Simulation summary

Q: What does HSE06 ΔSCF on r2SCAN+rVV10 geometries give for an Al atom (in C12H31AlN3; bonded to 3 N, and to O of the surface) of reacted Al(NEt2)3 (turned into C12H31AlN3 (with H from the slab, on O)) on α-cristobalite SiO2(101) surface with 4.9 single silanol groups per nm² (at a coverage of 0.61/nm²) (remark: not checked against measurements; other products may be lower)?
A: The core-level Al 2p3/2 binding-energy shift (relative to Al bonded to 3 N in gaseous Al(NEt2)3) is 0.58 eV.

Q: What does PBEsol on r2SCAN+rVV10 geometries give for Sr2TiO4 (Ruddlesden-Popper) (epitaxial (001) film at -2% misfit strain, I4/mmm symmetry, axes referred to the undistorted Ruddlesden-Popper cell, a ≤ b) (remark: not checked against measurements)?
A: The mean Born effective charge Z*aa of Sr is 2.40 e, the site-averaged b-axis Born effective charge of strontium is 2.40 e, the average Born effective charge of Sr along the c axis is 2.68 e, the mean Born effective charge Z*aa of Ti is 7.26 e, the site-averaged b-axis Born effective charge of titanium is 7.26 e and the average Born effective charge of Ti along the c axis is 4.94 e.

Task: estimate the scalar-relativistic Hartree-Fock result for a single gas-phase pair of neutral Na and Rh atoms (zero of energy at infinitely separated atoms, lowest electronic state obtained) (remark: not checked against measurements).
Answer: interaction potential at an internuclear distance of 0.5 Å 972.0 eV, interaction potential at an internuclear distance of 0.6 Å 540.4 eV, interaction potential at an internuclear distance of 0.7 Å 321.9 eV, interaction potential at an internuclear distance of 0.8 Å 203.9 eV, interaction potential at an internuclear distance of 0.9 Å 131.6 eV and interaction potential at an internuclear distance of 1 Å 84.98 eV

Q: What does RPBE ΔSCF on r2SCAN+rVV10 geometries give for a C atom (bonded to 3 H and N; one of 2 alike) of intact adsorbed 1,3-dimethylimidazol-2-ylidene on pristine tungsten (110) substrate (at a coverage of 0.88/nm²) (remark: its lab check passed, but had no case like this)?
A: The C 1s BE (vs. EF, one-point calibration to experiment) is 286.07 eV.

Task: estimate the RPBE//r2SCAN+rVV10 result for the reaction RuO4 → RuO3* + O* on (2×1)-O/Mo(110) with 1/2 ML of O at 3-fold sites (slab cell with a surface area of 1.12 nm²) (remark: r2SCAN+rVV10 missed its lab check on barriers; a higher saddle may lie on the way; other bonds change too).
Answer: ΔETS (vs. separated reactants) -4.12 eV

Task: estimate the RPBE on rescaled PBEsol geometries result for Ir(553) in Fm-3m, cubic (stepped surface with (111) terraces, unreconstructed) (remark: not checked against measurements).
Answer: WF 5.1 eV
When Ir (fcc, Fm-3m) is measured, the work function is 5.3 eV (polycrystal).

Task: estimate the LAK result for N interstitial in an amorphous HfO2 stack sandwiched between TiN(111) electrodes, with 5.2 more O atoms per nm² (1.6 Å from the terminating plane of the electrode at interface 1, density per area 8.6×10¹³ cm⁻²) (remark: one site in one model; the defect moves or rebonds away from this site; includes a wider rearrangement of the stack; the oxide holds a little charge at the Fermi level; only its sign was checked against measurements).
Answer: change in n-type Schottky barrier height, ΔSBH_n (positive with rising EWF) -0.11 eV

Q: What does r2SCAN+rVV10 give for GaN, layered hexagonal, buckling suppressed by constraint, Gd dopant on 41.7% of cation sites (0 GPa, Ga28Gd20N48 quasirandom supercell, single configuration) (remark: not checked against measurements)?
A: The unit-cell dimension a is 3.655 angstrom and the lattice constant c is 4.886 angstrom.

Q: What does rev-vdW-DF2 give for CH3NC(CH3)N adsorbed on Al-terminated RuAl(100) (remark: this method missed its lab check; the program warned about an electronic state)?
A: The E_f [CH4(g)/NH3(g)/H2(g) reference] is 1.82 eV.

Task: estimate the ωB97M-V//ωB97X-D3(BJ) result for the gas-phase dissociative electron attachment e⁻ + AlCl2(NCO) → AlCl2 + NCO⁻ (remark: not checked against measurements).
Answer: minimum energy thermochemically required for the reaction at 0 K 1.72 eV

Task: estimate the rev-vdW-DF2 result for RhCp(CO)2 adsorbed on Rh(111) precovered with 5.7 NH per nm² (lateral cell area: 1.57 nm²).
Answer: minimum Rh-Rh bond length between adsorbate and surface 2.70 angstrom, d_min(C–Rh), adsorbate C to surface Rh 1.95 angstrom, largest Rh-C bond length inside the adsorbate 2.38 angstrom, maximum C-C bond length within the adsorbate 1.44 angstrom and internal C-O bond length of the adsorbate 1.19 angstrom

Task: estimate the r²SCAN result for a Ga atom (bonded to 4 O at 1.79 to 1.92 Å) in amorphous phase of In-Ga-Zn-O with 2:2:1 cation stoichiometry (pristine, quenched model 2) (remark: such values missed their lab check; a learned potential made the glass).
Answer: NQCC C_Q for Ga-71 -22.3 MHz and quadrupole asymmetry parameter η 0.67

Q: What does ωB97X-D3(BJ) give for gaseous TiCl3Br⁺ (doublet, cation of: bromotrichlorotitanium)?
A: The widest Cl–Ti–Cl angle is 116 deg.

Task: estimate the r²SCAN result for oxygen vacancy in amorphous Ga2O3 (number of atoms: 180, sample index: 7) (remark: a learned potential made the glass; not checked against measurements).
Answer: average relative energy across all O sites, each only locally relaxed, with the most stable configuration found as zero, charge +2 1.96 eV and standard deviation of the energy over all O sites at charge +2, each only locally relaxed 0.77 eV

Task: estimate the harmonic transition-state theory on RPBE//rev-vdW-DF2 result for the step in which adsorbed CH3N(C)CH2C(CH2)O and adsorbed O react to give adsorbed CH3N(C)CH2C(CH)O and adsorbed OH on Ni(111).
Answer: common logarithm of the rate constant of the forward reaction in s⁻¹ per site, at 200 °C and unit coverages 1.2, common logarithm of the rate constant of the forward reaction in s⁻¹ per site, at 300 °C and unit coverages 3.3, common logarithm of the rate constant of the forward reaction in s⁻¹ per site, at 400 °C and unit coverages 4.8 and log10 of the reverse rate constant in s⁻¹ at 300 °C, per site at unit coverages 5.6

Q: What does r2SCAN on r2SCAN+rVV10 geometries give for a surface Cu atom (bonded to 9 Cu, and to O of the adsorbate; 0.1 Å above the adsorbate-free surface's top heavy atom; one of 3 alike) beside adsorbed atomic O on bare Cu(111) (coverage 1.14 per nm²)?
A: The ground-state QTAIM charge of Cu is 0.25 e and the net Bader charge of the core-ionized copper atom, core-hole charge included is 0.72 e.